Simulation summary

| Formula | Case | Theory | Remark | Result |
|---|---|---|---|---|
| Ru at the coincidence boundary between W (001) and TiN (001) | A = 0.80 nm² per solute, coincidence lattice of 8:9 surface meshes, azimuthal rotation 45°, TiN strained by -0.2% and -0.2% | DFT-r2SCAN | this method missed its lab check; an idealized interface, with no sites tried inside the TiN | Rice-Wang change in cleavage work per impurity atom (negative when embrittling), impurity left on the TiN side of the cleaved interface 3.95 eV; ΔW_sep/A, solute on the TiN fracture surface 0.79 J m-2 |
| bromine at the coincidence interface joining Cu(111) to bcc Ta(110) | 0.78 nm² of interface per solute atom, supercell with 14:10 surface cells, rotation angle 10.2°, in-plane strains in Ta of 3.1% and -2.7% | DFT-PBEsol | the same calculation in r2SCAN missed its lab check; an idealized interface, with no sites tried inside the Ta; the conductor would break within itself first | Rice-Wang ΔW_sep per solute, solute retained on the cleaved Ta surface (< 0 embrittling) -4.34 eV |
| Mg segregant at the N-terminated Rh(111)/TiN(111) coincidence interface | A = 1.00 nm² per solute, coincidence lattice of 16:13 surface meshes, azimuthal rotation 13.9°, TiN strained by -0.4% and -0.4% | DFT-PBEsol | the same calculation in r2SCAN missed its lab check; an idealized interface, with no sites tried inside the TiN | Rice-Wang change in cleavage work per impurity atom (negative when embrittling), impurity left on the TiN side of the cleaved interface -0.96 eV |
| fcc Ir Σ9 (114)[1-10] symmetrical tilt grain boundary with Mo impurity | Γ = 1/1.25 atoms/nm² | RPBE | only its sign in r2SCAN was checked against measurements; the parted cell's thin grains changed as it relaxed | Rice-Wang embrittlement energy per solute atom, signed negative for embrittlers and positive for cohesion enhancers, solute at its lowest-energy site on either fracture surface -0.03 eV |
| Ag at the coincidence interface of Ru(0001) with Ti(0001) | one solute atom per 1.01 nm², matched at 16:13 surface cells, rotated by 13.9°, Ti strained by 2.2% and 2.2% | DFT-r2SCAN | this method missed its lab check; an idealized interface, with no sites tried inside the Ti; a lower structure may exist; the conductor would break within itself first | Rice-Wang ΔW_sep per solute, solute retained on the cleaved Ti surface (< 0 embrittling) -1.25 eV; ΔW_sep per unit area, solute staying with the Ti slab on separation -0.20 J m-2 |
| interstitial F at the Σ11 (113)[1-10] symmetric tilt grain boundary in fluorite CoSi2 | one solute atom per 0.94 nm² | RPBE | not checked against measurements; it's nearly two separate defects in one place; on the faces it's nearly two separate defects; the fracture surfaces are metastable | Rice-Wang change in work of separation per solute atom, solute left in its as-cleaved position (negative if embrittling) -1.49 eV |
| Mg substitution for Ti at the (131) TB of C54 TiSi2 | solute coverage of one atom per 0.73 nm², a < b < c setting | DFT-PBEsol | not checked against measurements; may depend strongly on the coverage | Rice-Wang change in work of separation per solute atom, solute left in its as-cleaved position (negative if embrittling) -0.44 eV |
| Nb segregant at the N-terminated Mo(110)/WC-type TaN(0001) coincidence interface | A = 1.05 nm² per solute, coincidence lattice of 15:14 surface meshes, azimuthal rotation 0.4°, TaN strained by 1.4% and -0.7% | RPBE | the same calculation in r2SCAN missed its lab check; an idealized interface, with no sites tried inside the TaN; the fracture surfaces are metastable | Rice-Wang change in cleavage work per impurity atom (negative when embrittling), impurity left on the TaN side of the cleaved interface -1.50 eV |